DFT results

1. Li2Cu2SeTe [P4mm], Bi substituting for Te, 1 in 4: r2SCAN substitution energy 1.46 eV
2. C15 Mo2Zr, Y dopant on a Zr site, on 1 of 8 sublattice sites: SCAN (remark: doubtful: it includes the strain energy of another functional's geometry) substitution energy 0.92 eV
3. wurtzite LiBr [P63mc, #186], Cu dopant on a Li site, on 1 of 18 sublattice sites: LDA (remark: doubtful: it includes the strain energy of another functional's geometry) substitution energy 2.92 eV
4. AgAl [Pm], Ga substituting for Al (site 2 of 4), 1 in 16: r2SCAN substitution energy 0.18 eV
5. Bi2La [Cmce, #64], Zr dopant on a La site, on 1 of 8 sublattice sites: PBE (remark: doubtful: it includes the strain energy of another functional's geometry) substitution energy 1.81 eV
6. NbNiSi [F-43m], Fe substituting for Nb, 1 in 8: MACE-MPA-0 (machine-learned potential) substitution energy 1.03 eV
7. Pb2ZrTiO6 [P4mm], Cu substituting for Pb (site 2 of 2), 1 in 6: PBE+rVV10L (remark: doubtful: it includes the strain energy of another functional's geometry) substitution energy 2.39 eV
8. moissanite-6H (SiC), Al dopant on a Si site (site 2 of 3), on 1 of 24 sublattice sites: PBE substitution energy 1.64 eV